[HSE06] bixbyite indium oxide, S_O, charge +3, spin 1/2, about C1 symmetry, nucleus: In with 5 O at 2.07 to 2.20 Å and 1 S at 2.61 Å, 2.61 Å from the atom with the most spin (remark: this charge is never the stable one; the isotropic part lacks core polarization): isotropic ¹¹⁵In hyperfine coupling a = -73.1 MHz, axial ¹¹⁵In hyperfine coupling b (A∥ = a + 2b) = -1.53 MHz
[ωB97M-V/SMD//B3LYP-D4] cleavage of the Si–N bond of the silicon nitride cluster model Si(NH2)2(OH)-N(SiH3)2 by HF in aqueous solution, 3 additional explicit water molecules, 1 M etchant, associative mechanism (remark: this method missed its lab check; probably overstates the barrier, as another protonated group would leave first; another path, with a much lower barrier, may be taken instead; ωB97M-V's Si-N barriers are far below those from measured etch rates): Gibbs energy barrier at 25 °C (largest rise from the reactants or any minimum reached first) = 74.4 kJ/mol, log10 of the Eyring rate per bond in s⁻¹ (25 °C, 1 mol/L of etchant) = -0.2
[transition-state theory on HSE06-D3(BJ)//r²SCAN+rVV10] amorphous Si2N2O with 1.7 NH2, 3.4 OH and 3.4 NH per nm², SiH4 adsorbed, 1.18 nm² cell (remark: not checked against measurements; one patch of a glass that a learned potential made; the slab has a lower form): Arrhenius activation energy of molecular desorption (250 °C) = 0.23 eV, log10 of the rate constant of molecular desorption in s⁻¹ (150 °C) = 11.5, log10 of the rate constant of molecular desorption in s⁻¹ (250 °C) = 12.1, log10 of the rate constant of molecular desorption in s⁻¹ (350 °C) = 12.4, log10 of the rate constant of molecular desorption in s⁻¹ (450 °C) = 12.6
[ωB97M-V//ωB97X-D3(BJ)] Cu(OH)2⁻(g) → Cu(OH)(g) + OH⁻(g) (remark: not checked against measurements; the double hybrid and the other functionals disagree): dissociation energy at 0 K = 3.76 eV
[r²SCAN on HSE06 geometries] 4H-SiC in P63mc, N on C's site next to interstitial N, 4H polytype, charge +1, spin 1/2, on the quasi-cubic site of C, about Cs symmetry, nucleus: Si with 4 C at 1.80 to 1.88 Å, 1.8 Å from the atom with the most spin, mean of 2 alike: net spin on the atom (in its Voronoi cell) = 0.004 electrons
[r²SCAN with semicore states] a-InGaZnO4 (cooling rate 270 K/ps), O atom (bonded to 2 In and 2 Zn at 1.95 to 2.24 Å), defect-free quenched configuration #5 (remark: such values missed their lab check; a learned potential made the glass): quadrupole coupling C_Q of ¹⁷O = -2.68 MHz
[r²SCAN+rVV10] amorphous hydrogenated silicon carbonitride (a-SiCN:H) containing 39 at.% hydrogen (Si36N22C28H54 model), reaction Si-CH3 + H2S → Si-SH + CH4 of one molecule with one Si-CH3 bond, single representative site, Si-C length 1.87 Å, attacked Si coordination 1 H + 3 C, leaving C coordination 3 H + 1 Si, angles at C of 105, 113 and 114 deg to the bond (remark: the glass is a bond-switching model; the highest of 2 saddles): computed gap of the cell at Γ (at the transition state) = 1.91 eV
[ωB97M-V//ωB97X-D3(BJ)] Br atom loss from gaseous SnBr2 to form SnBr (remark: not checked against measurements): bond dissociation energy at 0 K = 3.24 eV